DFT results

r2SCAN predicts that thorium vanadium nitride (ThVN3) in Pm-3m, cubic has a density of 9.47 g/cm3, a cohesive energy of 6.38 eV atom⁻¹ and a total DOS at the Fermi energy of 0.157 per eV per atom.